Task: estimate the TPSS result for full-Heusler HfCo₂Ga.
Answer: volume 13 Å³ per atom

Task: estimate the PET-OMAD-S (machine-learned potential) result for SnGeSi6 in P-42m (-2.4% biaxial strain in the (001) plane).
Answer: volume 21 Å³ per atom

Q: What does DFT-PBEsol give for Ba2Ca2As2O in I4/mmm?
A: The lowest optical phonon at the zone centre (negative if imaginary) is 67.36 cm⁻¹, the mean lattice thermal conductivity at 300 K is 3.136 W/(m K), the lattice thermal conductivity across the c axis at 300 K is 3.871 W/(m K) and the mean lattice thermal conductivity at 300 K with a single isotope of each element is 3.157 W/(m K).

Task: estimate the DFT (r2SCAN) result for MgZrIrIn in F-43m (-1.5% uniaxial strain along [110]).
Answer: energy relative to the unstrained cell 1.777 meV/atom and uniaxial stress, positive in tension -2.092 GPa

Q: What does SevenNet-l3i5 (machine-learned potential) give for Cr5Cu in P2/m?
A: The volume is 12 Å³ per atom.

Q: What does DFT-PBEsol give for SnO₂ (tin dioxide) in P2₁/c?
A: The lowest optical phonon at the zone centre (negative if imaginary) is -52.89 cm⁻¹.

Task: estimate the hybrid DFT (HSE06) result for Ti₂Zn₂Sn in Cmmm.
Answer: lowest optical phonon at the zone centre (negative if imaginary) 86.79 cm⁻¹

Q: What does PET-OMAD-S+D3(BJ) (machine-learned potential) give for Ag₂CdSiTe₄ in I4̄2m?
A: The formation energy is 0.0 eV per atom.